Calculated properties

At the r2SCAN+rVV10 level, the previously adsorbate-free (101̄0) face of GaN loaded with 4.1 HF per square nanometer (0.99 nm² supercell) (remark: from a provisional projection) shows a mean H-N ICOHP (added H bonded to 1 N) of -8.72 eV and a mean H-N bond order ICOBI (added H bonded to 1 N) of 0.84.
According to DD-PBE0 on HSE06 geometries, the Si self-interstitial in beta-Si₃N₄ (charge +1, spin 1/2, about S6 symmetry, nucleus: Si with 6 N at 2.51 to 2.53 Å and 6 Si at 2.84 to 2.85 Å, part of the defect and with the most spin) has a net spin on the atom (in its Voronoi cell) of 0.667 electrons.
At the r2SCAN+rVV10 level, a full inhibitor layer of CF3C2H4SH (bound by CF3C2H4SH → C3H4SF3* + ½ H2) on clean Ru(0001) surface (1.57 nm² slab cell, inhibitor loading 5.7 molecules/nm²) shows a diameter of the widest opening once the most weakly held molecule is removed of 2.9 Å, a fraction of the surface covered by the molecules' van der Waals spheres of 1, a diameter of the widest opening of 0.1 Å and a mean height of the molecules' top atoms above the surface of 6.9 Å.
According to PBEsol, a substitutional W impurity at the Ni site in NiAl (Pm3̄m) (remark: not checked against measurements) has a formation energy relative to that of W's most stable site (extreme Ni-rich limit, where a native defect costs no energy) of 1.43 eV, a formation energy relative to that of W's most stable site (extreme Al-rich limit, where a native defect costs no energy) of 0.00 eV and a formation energy relative to that of W's most stable site (chemical potentials midway between their two extremes) of 0.43 eV.
At the HSE06 ΔSCF on r2SCAN+rVV10 geometries level, a Hf atom (bonded to 4 I, and to 3 O of the surface) of intact adsorbed HfI4 on bare alpha-Al₂O₃ (0001) (at a coverage of 0.73/nm²) (remark: not checked against measurements; at best metastable, as a reacted form is lower; less sure for a transition metal in a compound) shows a core-level Hf 4f7/2 binding-energy shift (relative to Hf bonded to 4 I in gaseous HfI4) of -0.83 eV.
According to ωB97M-V/C-PCM//B3LYP-D4, Si–Sn bond cleavage in SiF₃-SnH₃ (a cluster model of SiGeSn) by HF₂⁻ in aqueous solution (3 added explicit waters, c(etchant) = 1 mol/L, along the associative path) (remark: this method missed its lab check) has a Gibbs energy of the fourth transition state relative to the separated reactants (H transfer, 25 °C) of -32.1 kJ/mol and a Gibbs energy of the product complex relative to the separated reactants (25 °C) of -133.0 kJ/mol.
According to transition-state theory on rev-vdW-DF2//r2SCAN+rVV10, the reaction O-H* + HfCp(NMe2)3 → O-Hf(C5H5)(NMe2)2* + HNMe2 (HfCp(NMe2)3 = (cyclopentadienyl)tris(dimethylamido)hafnium) at a full inhibitor layer of methanesulfonic acid (bound by MeSO3H + OH* → CH3SO3* + H2O; 3.4 per nm²), less one molecule per cell, on amorphous SiO2 with 4.1 OH per nm² (1.45 nm² cell, gas at 10 Pa) (remark: not checked against measurements; a spectator ligand has slipped on or left its metal; an unconfirmed saddle; one patch of a glass that a learned potential made; the slab has a lower form; with estimated vibrations) has a log10 of the reverse rate constant in s⁻¹ (250 °C) of 11.0.
At the B2GP-PLYP-D3(BJ)//ωB97X-D3(BJ) level, gaseous IF7 (name: iodine heptafluoride) (remark: not checked against measurements) shows a vertical ionization energy of 13.90 eV, an adiabatic ionization energy (the cation is in loosely held pieces) of 11.78 eV, a vertical electron affinity of 3.55 eV, an adiabatic electron affinity of 4.83 eV and an anion vertical detachment energy of 5.56 eV.
According to RPBE//rev-vdW-DF2, the loss of one H atom from adsorbed BH₂N(CH₃)₂ to the Mo(321) surface, leaving BHN(CH₃)₂* and H* has an activation barrier from the adsorbed reactant of 0.41 eV and an energy of the transition state relative to the gas-phase reactant of -0.91 eV.
According to r2SCAN-D4/SMD//B3LYP-D4, the aqueous oxidation of the Ge-H bond of GeH(GeH3)2-H (a cluster model of germanium) by H2O2 with F⁻ (+3 explicit H2O, [preassociated etchant] = 1 M, one-step oxidation) (remark: this method missed its lab check) has a Gibbs energy of the reactant complex relative to the separated reactants (25 °C) of 21.2 kJ/mol, a Gibbs energy of the transition state relative to the separated reactants (Ge-O forms, H-O forms, Ge-H breaks, O-O breaks and H transfer, 25 °C) of 91.7 kJ/mol and a Gibbs energy of the product complex relative to the separated reactants (25 °C) of -332.5 kJ/mol.
At the RPBE on rescaled r2SCAN geometries level, a free-standing 1.27 nm thick (111) film of CoSi (P213) (20 atomic layers, unlike faces with the top one Co-terminated and cut 0.71 Å above the next Si layer, 300 K, current along [1-21]) (remark: not checked against measurements; functionals differ widely on its moments) shows a ballistic conductance per width of 2.51 G₀/nm, a ballistic conductance per cross-sectional area of 0.151 ×10¹⁵ S/m², a ratio to the bulk's ballistic conductance per area of 1.99, a ratio to the bulk's conductivity (at the same constant relaxation time) of 1.39 and a share of the ballistic conductance in the majority spin channel of 33 %.
According to r2SCAN+rVV10, 16.7 cation% In-doped layered hexagonal AlN (buckling suppressed, dopants filling complete columns parallel to c) (fully relaxed Al₄₀In₈N₄₈ supercell) (remark: not checked against measurements) has an energy relative to the wurtzite phase of 329.1 meV per formula unit.
At the r²SCAN level, an O atom (bonded to 1 In, 1 Ga and 2 Zn; 3.08 Å from the defect) at interstitial H (charge -1; as H on metal; nearest metals Zn at 1.7 Å, Zn at 1.8 Å, Ga at 3.0 Å, Ga at 3.0 Å and Zn at 3.2 Å) in InGaZnO₄ in the amorphous phase (remark: not checked against measurements; a learned potential made the glass; usually not the lowest form at this charge; without the cell's charged background, about 0.2 eV higher per unit of positive charge; with the core hole its sign may differ) shows an initial-state O 1s binding-energy shift (relative to its element's mean in the defect-free film) of 0.57 eV and an initial-state O 1s binding-energy shift (relative to the same atom without the defect) of -0.01 eV.
At the HSE06-D3(BJ)//r2SCAN+rVV10 level, the reaction Cl* + H* → HCl(g) (recombinative desorption) at the two atoms of one dimer (Ge-Cl and Ge-H) on otherwise clean Ge0.875Sn0.125(001)-2×1, strained to the lattice of Ge (−1.9%) (2.56 nm² cell) (remark: not checked against measurements; one random arrangement of the alloy) shows a reaction energy (to the separated products) of 1.83 eV, a reaction energy (to the adsorbed products, before desorption) of 1.52 eV and a desorption energy of the gaseous product of 0.31 eV.
According to LDA, polar orthorhombic (Pca21) HfO2 with Y on 6.25% of the cation sites and compensating vacancies on 1.56% of the O sites, with the dopants filling adjacent cation planes in turn, normal to the polar phase's c axis (stress-free, Hf30Y2O63 cell) (remark: not checked against measurements) has a lattice constant a of 5.190 Å, a lattice constant b of 4.995 Å and a lattice constant c of 5.022 Å.
At the HSE06-D3(BJ)//r2SCAN+rVV10 level, the reaction C6H15OSi* + H* → C6H16OSi at a full inhibitor layer of butyl(dimethylamino)dimethylsilane (bound by SiMe2(nBu)(NMe2) + H* → SiC6H15* + C2H7N; 2.5 per nm²) on a-HfO₂ with an OH site density of 6.7 sites/nm² (surface cell area 1.19 nm²) (remark: r2SCAN+rVV10 missed its lab check on layers' densities and losses; one patch of a glass that a learned potential made) shows a reaction energy (to the adsorbed products) of 0.29 eV.
According to RPBE//rev-vdW-DF2, H loss from adsorbed MoO(NH₃)Cl₂ to give MoO(NH₂)Cl₂* and H* on β-Mo₂N(001) with Mo/N termination has an activation barrier from the adsorbed reactant of 0.97 eV.
At the HSE06 on r2SCAN geometries level, an O atom (bonded to 3 Ga; 3.53 Å from the defect) at an O vacancy (charge +2; the missing O was bonded to 3 Ga; nearest metals Ga at 2.3 Å, Ga at 2.4 Å, Ga at 2.7 Å, Ga at 3.0 Å and Ga at 3.3 Å) in amorphous Ga2O3 (remark: such values missed their lab check; a learned potential made the glass) shows a quadrupole coupling C_Q of ¹⁷O of 6.23 MHz.
At the PBEsol level, a free-standing (110) nanofilm (thickness 0.49 nm) of Co (Fm3̄m) (number of atomic layers N = 4) shows a largest atomic magnetic moment of 1.81 μB, a lowest atomic magnetic moment (negative if opposed to the largest) of 1.60 μB and a net sum of the atomic magnetic moments (per 4-atom cell) of 6.82 μB.
At the BEEF-vdW on rescaled rev-vdW-DF2 geometries level, Si-terminated CoSi₂(111) with one Co atom 0.7 Å below the surface replaced by Ti (remark: the same calculation in rev-vdW-DF2 missed its lab check on pure metals; the thin clean slab is slightly more stable with its upper planes slid) shows a substitution energy (Ti taken from solid Ti, Co returned to ferromagnetic solid Co) of 0.81 eV.
According to r2SCAN+rVV10 on rescaled r2SCAN geometries, the V_Ir–O complex in IrAl (Pm3̄m) (4 Al and 1 Ir around O, counting Ir vacancy formation relative to pure Ir, O supplied by H₂O with loss of H₂) (remark: not checked against measurements; the real crystal is probably full of vacancies, unlike this ideal one) has a solution energy (without zero-point energy) of 1.36 eV and a solution energy (with zero-point energy from r2SCAN) of 1.12 eV.
According to PBEsol, CSL Σ3 asymmetric tilt grain boundary (111̄)/(1̄1̄5), common axis [11̄0], in fcc silver (remark: not checked against measurements; a lower structure may exist; may depend on the cell's size; the boundary is a wide layer) has a work of separation of 1.71 J/m².
According to ωB97X-D3(BJ), gaseous B(CO) (name: carbonylboron) has a zero-point energy of 0.263 eV.
At the r2SCAN + a Boltzmann size-effect model level, SrCu₂Ga (R3̄m) (single-crystalline, (112̄0) top surface, in-plane current with I ⟂ [11̄01̄], specularity parameter p = 0 at all surfaces) (remark: not checked against measurements; its bulk resistivity comes from a calculation that missed its lab check) shows a thin-film resistivity at 295 K (5 nm thick) of 44.1 μΩ cm, a thin-film resistivity at 295 K (10 nm thick) of 33.6 μΩ cm and a thin-film resistivity at 295 K (20 nm thick) of 27.9 μΩ cm.